{"formula": "CuIr₂Y₂", "sg": "Immm", "xc": "PET-OMat-S (machine-learned potential)", "G_VRH [GPa]": 36.83, "Young's modulus (Voigt–Reuss–Hill average) [GPa]": 100.3, "VRH Poisson's ratio": 0.362, "longitudinal sound velocity vl (polycrystalline) [km s⁻¹]": 4.026, "transverse sound velocity vt of the polycrystalline aggregate [km s⁻¹]": 1.871, "Debye temperature derived from elastic moduli [K]": 232.1}
{"formula": "MgCu2GeSe3Te", "sg": "Cm", "xc": "DFT-PBEsol", "G_VRH [GPa]": 21.76, "Young's modulus (Voigt–Reuss–Hill average) [GPa]": 58.27, "VRH Poisson's ratio": 0.339, "longitudinal sound velocity vl (polycrystalline) [km s⁻¹]": 4.151, "transverse sound velocity vt of the polycrystalline aggregate [km s⁻¹]": 2.048, "Debye temperature derived from elastic moduli [K]": 238.8}
{"formula": "Al₄Cu₃Ru", "sg": "P4/mmm", "xc": "MACE-MPA-0 (machine-learned potential)", "G_VRH [GPa]": 61.06, "Young's modulus (Voigt–Reuss–Hill average) [GPa]": 160.0, "C11 [GPa]": 201.3, "C12 [GPa]": 110.4, "C13 [GPa]": 112.7, "C33 [GPa]": 191.7}
{"formula": "BiPt₄Sc₄Sb₃", "sg": "P4̄3m", "xc": "PET-OMAD-S (machine-learned potential)", "G_VRH [GPa]": 52.86, "Young's modulus (Voigt–Reuss–Hill average) [GPa]": 137.2, "ω_max(Γ) of the simulation cell [cm^-1]": 247.2, "ΔH_mix relative to ScPtSb (F4̄3m) and ScPtBi (F4̄3m) [meV atom⁻¹]": 1.190, "VRH Poisson's ratio": 0.298, "longitudinal sound velocity vl (polycrystalline) [km s⁻¹]": 4.288}
{"formula": "SbInF6", "sg": "R-3", "xc": "PET-MAD-S 1.6+D3(BJ) (machine-learned potential)", "G_VRH [GPa]": 17.14, "Young's modulus (Voigt–Reuss–Hill average) [GPa]": 40.75, "C11 [GPa]": 35.97, "C12 [GPa]": 1.73, "C13 [GPa]": 22.50, "C33 [GPa]": 61.16}
{"formula": "AuAgBa₂Sb₂", "sg": "Pc", "xc": "PET-MAD-S 1.6 (machine-learned potential)", "G_VRH [GPa]": 26.06, "Young's modulus (Voigt–Reuss–Hill average) [GPa]": 65.72, "ω_max(Γ) of the simulation cell [cm^-1]": 155.7, "ΔH_mix relative to BaAgSb (I41md) and BaAuSb (I41md) [meV atom⁻¹]": 1.758, "VRH Poisson's ratio": 0.261, "longitudinal sound velocity vl (polycrystalline) [km s⁻¹]": 3.351}
{"formula": "ZrAgKF₆", "sg": "P312", "xc": "DFT-PBEsol", "G_VRH [GPa]": 7.54, "Young's modulus (Voigt–Reuss–Hill average) [GPa]": 20.28, "C11 [GPa]": 41.63, "C12 [GPa]": 28.82, "C13 [GPa]": 15.93}
{"formula": "SrAu3", "sg": "R-3m", "xc": "PET-OMat-S (machine-learned potential)", "G_VRH [GPa]": 15.76, "Young's modulus (Voigt–Reuss–Hill average) [GPa]": 43.21, "C11 [GPa]": 113.4, "C12 [GPa]": 70.66, "C13 [GPa]": 28.82, "C33 [GPa]": 62.43}
{"formula": "iridarsenite (IrAs2)", "sg": "P21/c", "xc": "DFT-r2SCAN", "G_VRH [GPa]": 111.3, "Young's modulus (Voigt–Reuss–Hill average) [GPa]": 273.8, "VRH Poisson's ratio": 0.230, "longitudinal sound velocity vl (polycrystalline) [km s⁻¹]": 5.443, "transverse sound velocity vt of the polycrystalline aggregate [km s⁻¹]": 3.223}
{"formula": "YNa₂SbSe₄", "sg": "P2/m", "xc": "MACE-MPA-0+D3(BJ) (machine-learned potential)", "G_VRH [GPa]": 25.76, "Young's modulus (Voigt–Reuss–Hill average) [GPa]": 64.39, "VRH Poisson's ratio": 0.250, "longitudinal sound velocity vl (polycrystalline) [km s⁻¹]": 4.020, "transverse sound velocity vt of the polycrystalline aggregate [km s⁻¹]": 2.321, "Debye temperature derived from elastic moduli [K]": 262.9}
{"formula": "PdRb₂H₆", "sg": "Fm3̄m", "xc": "PET-OMAD-S (machine-learned potential)", "G_VRH [GPa]": 7.37, "Young's modulus (Voigt–Reuss–Hill average) [GPa]": 18.87, "C11 [GPa]": 24.09, "C12 [GPa]": 9.34, "C44 [GPa]": 7.37, "VRH Poisson's ratio": 0.279}
{"formula": "Hg₃CdZn₂O₆", "sg": "P1", "xc": "DFT-r2SCAN", "G_VRH [GPa]": 12.58, "Young's modulus (Voigt–Reuss–Hill average) [GPa]": 36.16, "ω_max(Γ) of the simulation cell [cm^-1]": 519.5, "VRH Poisson's ratio": 0.437, "longitudinal sound velocity vl (polycrystalline) [km s⁻¹]": 3.621, "transverse sound velocity vt of the polycrystalline aggregate [km s⁻¹]": 1.209}
{"formula": "Ni₂Ti", "sg": "Fd3̄m", "xc": "SevenNet-0 (machine-learned potential)", "G_VRH [GPa]": 61.57, "Young's modulus (Voigt–Reuss–Hill average) [GPa]": 164.8, "C11 [GPa]": 220.7, "C12 [GPa]": 144.0, "C44 [GPa]": 84.55, "VRH Poisson's ratio": 0.338}
{"formula": "TiHf₂Se₄S₂", "sg": "C2/m", "xc": "MACE-MPA-0+D3(BJ) (machine-learned potential)", "G_VRH [GPa]": 29.46, "Young's modulus (Voigt–Reuss–Hill average) [GPa]": 71.90, "ω_max(Γ) of the simulation cell [cm^-1]": 314.8, "VRH Poisson's ratio": 0.220}
{"formula": "ScPbO₂F", "sg": "P2₁/m", "xc": "DFT-r2SCAN", "G_VRH [GPa]": 25.16, "Young's modulus (Voigt–Reuss–Hill average) [GPa]": 64.46, "VRH Poisson's ratio": 0.281, "longitudinal sound velocity vl (polycrystalline) [km s⁻¹]": 3.571, "transverse sound velocity vt of the polycrystalline aggregate [km s⁻¹]": 1.971}
{"formula": "Al4P2AsSb", "sg": "P-4m2", "xc": "DFT-PBEsol", "G_VRH [GPa]": 38.69, "Young's modulus (Voigt–Reuss–Hill average) [GPa]": 98.67, "C11 [GPa]": 133.8, "C12 [GPa]": 31.33, "C13 [GPa]": 55.32}